{"formula": "Yb dopant on the Al sublattice at the (10-10)-plane 180° domain wall in wurtzite AlN", "case": "zigzag IDB*, defect charge 0 e, 1 defect/185 Å² of domain wall", "xc": "r2SCAN+rVV10", "remark": "not checked against measurements", "E_bind (defect–wall, positive when attractive) [eV]": 0.059, "magnitude of the energy change of the defect from one domain to the other [eV]": 0.000}
{"formula": "Al in place of Hf paired with a vacancy of O at the 180° domain wall on (010) in polar orthorhombic (Pca21) HfO2", "case": "with the tetragonal pattern reversed and the polar layers in register, which is locally Pbca, charge +1, defect at (0, 0, 0) and (0.25, -0.25, 0.25) of the non-polar parent's cell, 3-fold O site, one defect per 53 Å² of wall", "xc": "r2SCAN on r2SCAN+rVV10 geometries", "remark": "not checked against measurements; uncorrected for its images' field, which can attract the wall", "E_bind (defect–wall, positive when attractive) [eV]": -0.004, "magnitude of the energy change of the defect from one domain to the other [eV]": 0.001}
{"formula": "polar orthorhombic Pca2₁ HfO2 with Gd on an Hf site paired with a vacant O site at the 180° domain wall on (010)", "case": "Pbca-like wall with tetragonal mode reversed and polar layers in registry, q = +1, defect pair at (0, 0, 0) and (0.25, -0.25, -0.25) in the nonpolar parent cell, 3-fold coordinated O site, one pair per 53 Å² of wall", "xc": "LDA on r2SCAN+rVV10 geometries", "remark": "not checked against measurements; the defect partly reverses its neighbours; the defect changes its form as the wall passes; a layer can be half reversed, so the wall's places are only nominal; the defect's form is only metastable; uncorrected for its images' field, which can attract the wall", "E_bind (defect–wall, positive when attractive) [eV]": -0.053}
{"formula": "vacant Al site at the (21-30)-oriented 180° domain wall in w-AlN", "case": "stepped IDB* (a kink each 2½ cells), propagating through movement of those kinks, net defect charge -3, one defect in each 82 Å² of wall", "xc": "PBEsol on r2SCAN+rVV10 geometries", "remark": "not checked against measurements; uncorrected for its images' field, which can attract the wall", "E_bind (defect–wall, positive when attractive) [eV]": 0.602, "magnitude of the energy change of the defect from one domain to the other [eV]": 0.000}
{"formula": "Ta substituting for Hf at the 180° domain wall on (100) in ferroelectric orthorhombic (Pca2_1) HfO2", "case": "tetragonal mode in phase across the wall, in-register polar layers, +1 charge state, defect position (0, 0, 0) in nonpolar parent cell units, one defect every 51 Å² of wall", "xc": "r2SCAN on r2SCAN+rVV10 geometries", "remark": "not checked against measurements; the fixed cell favours places midway through a step; uncorrected for its images' field, which can attract the wall", "E_bind (defect–wall, positive when attractive) [eV]": 0.066}
{"formula": "C dopant on the N sublattice at the (10-10)-plane 180° domain wall in wurtzite AlN", "case": "zigzag IDB*, defect charge -1 e, 1 defect/185 Å² of domain wall", "xc": "r2SCAN on r2SCAN+rVV10 geometries", "remark": "not checked against measurements; uncorrected for its images' field, which can attract the wall", "E_bind (defect–wall, positive when attractive) [eV]": 0.033, "magnitude of the energy change of the defect from one domain to the other [eV]": 0.000}
{"formula": "interstitial O at the 180° domain wall on (010) in polar orthorhombic (Pca21) Hf0.5Zr0.5O2", "case": "cations ordered in alternating (001) layers, Pbca-type wall reversing the tetragonal pattern but keeping polar-layer registry, q = -2 defect on the (0.5, 0, 1) site of the paraelectric parent cell, one per 53 Å² of wall", "xc": "r2SCAN on r2SCAN+rVV10 geometries", "remark": "not checked against measurements; the defect partly reverses its neighbours; the defect changes its form as the wall passes; a layer can be half reversed, so the wall's places are only nominal; the extra O can hold its layer partly reversed; uncorrected for its images' field, which can attract the wall", "E_bind (defect–wall, positive when attractive) [eV]": 0.022}
{"formula": "Sc-for-Ga and O-for-N co-substitution pair at the (21-30) 180° domain wall of wurtzite-structure GaN", "case": "IDB* structure, kink-kink separation 2.5 cells, kink-mediated wall motion using the existing kinks, charge q = +1, defect at (0.333, 0.667, 0) + (-0.333, 0.333, 0) in nonpolar-parent fractional coordinates, areal density 1/(87 Å²) on the wall", "xc": "LDA on r2SCAN+rVV10 geometries", "remark": "not checked against measurements; uncorrected for its images' field, which can attract the wall", "E_bind (defect–wall, positive when attractive) [eV]": 0.301, "magnitude of the energy change of the defect from one domain to the other [eV]": 0.000}
{"formula": "Sr dopant on the Zn sublattice at the (21-30)-plane 180° domain wall in wurtzite ZnO", "case": "stepped IDB* (a kink each 2½ cells), propagating through movement of those kinks, net defect charge 0, one defect in each 89 Å² of wall", "xc": "LDA on r2SCAN+rVV10 geometries", "remark": "not checked against measurements", "E_bind (defect–wall, positive when attractive) [eV]": 0.140, "magnitude of the energy change of the defect from one domain to the other [eV]": 0.001}
{"formula": "Mg dopant on the Al sublattice at the (21-30)-plane 180° domain wall in wurtzite AlN", "case": "IDB* wall with kinks 2½ cells apart that move as it steps, under -2% biaxial strain transverse to the polar axis, one defect of charge -1 per 81 Å² of wall", "xc": "PBEsol on r2SCAN+rVV10 geometries", "remark": "not checked against measurements; a deeper place may be missing; uncorrected for its images' field, which can attract the wall", "E_bind (defect–wall, positive when attractive) [eV]": 0.043}
{"formula": "substitutional Mg on the Zn site with a paired O vacancy at the 180° domain boundary on the (21-30) plane in wurtzite ZnO", "case": "IDB* structure, kink-kink separation 2.5 cells, kink-mediated wall motion using the existing kinks, charge q = 0, defect at (0.333, 0.667, 0) + (0.333, 0.667, -0.5) in nonpolar-parent fractional coordinates, areal density 1/(89 Å²) on the wall", "xc": "HSE06 on r2SCAN+rVV10 geometries", "remark": "not checked against measurements", "E_bind (defect–wall, positive when attractive) [eV]": 0.105, "magnitude of the energy change of the defect from one domain to the other [eV]": 0.418}
{"formula": "Lu in place of Al at the 180° domain wall on (11-20) in wurtzite AlN", "case": "the armchair inversion boundary, charge 0, one defect per 107 Å² of wall", "xc": "r2SCAN on r2SCAN+rVV10 geometries", "remark": "not checked against measurements", "E_bind (defect–wall, positive when attractive) [eV]": 0.026, "magnitude of the energy change of the defect from one domain to the other [eV]": 0.000}
{"formula": "Si in place of Hf paired with a vacancy of O at the 180° domain wall on (010) in polar orthorhombic (Pca21) Hf0.5Zr0.5O2", "case": "with the tetragonal pattern kept and the polar layers in register, cations ordered in planes that alternate along c, charge 0, defect at (0, 0, 0) and (0.25, -0.25, 0.25) of the non-polar parent's cell, 3-fold O site, one defect per 53 Å² of wall", "xc": "PBEsol on r2SCAN+rVV10 geometries", "remark": "not checked against measurements; the defect partly reverses its neighbours; the wall slides freely from some places", "E_bind (defect–wall, positive when attractive) [eV]": 0.703}
{"formula": "N substituting for O at the 180° domain wall on (010) in ferroelectric orthorhombic (Pca2_1) Hf0.5Zr0.5O2", "case": "with the tetragonal pattern reversed and the polar layers in register, which is locally Pbca, cations ordered in planes that alternate along c, charge -1, defect at (0.25, 0.25, 0.25) of the non-polar parent's cell, 4-fold O site, one defect per 53 Å² of wall", "xc": "r2SCAN on r2SCAN+rVV10 geometries", "remark": "not checked against measurements; uncorrected for its images' field, which can attract the wall", "E_bind (defect–wall, positive when attractive) [eV]": 0.014, "magnitude of the energy change of the defect from one domain to the other [eV]": 0.005}
{"formula": "substitutional Sc on the Al site with a paired N vacancy at the 180° domain boundary on the (21-30) plane in wurtzite AlN", "case": "IDB* structure, kink-kink separation 2.5 cells, kink-mediated wall motion using the existing kinks, charge q = +1, defect at (0.333, 0.667, 0) + (-0.333, 0.333, 0) in nonpolar-parent fractional coordinates, areal density 1/(82 Å²) on the wall", "xc": "LDA on r2SCAN+rVV10 geometries", "remark": "not checked against measurements; uncorrected for its images' field, which can attract the wall", "E_bind (defect–wall, positive when attractive) [eV]": 0.331, "magnitude of the energy change of the defect from one domain to the other [eV]": 0.000}
{"formula": "vacancy of Li at the 180° domain wall on (11-20) in R3c LiTaO3", "case": "for the Y wall, with a charge--1 defect at (0.25, 0.25, 0.25) in rhombohedral coordinates of the non-polar parent and a wall defect density of 1 per 81 Å²", "xc": "LDA on r2SCAN+rVV10 geometries", "remark": "not checked against measurements; uncorrected for its images' field, which can attract the wall", "E_bind (defect–wall, positive when attractive) [eV]": 0.055, "magnitude of the energy change of the defect from one domain to the other [eV]": 0.000}